Formula & Symmetry & System & Functional & Result \\
\hline
B2 RuTi & - & neutral titanium vacancy defect, cell size N_atoms = 32 & PBE & mean outward shift of the defect site's first shell of neighbours 0.024 Å; largest shift of a host atom 0.080 Å \\
rhombohedral B2NP(11-20) surface & R3m, No. 160 & t_film = 7.3 Å & PET-OMAD-S (machine-learned potential) & surface energy 0.82 J/m² \\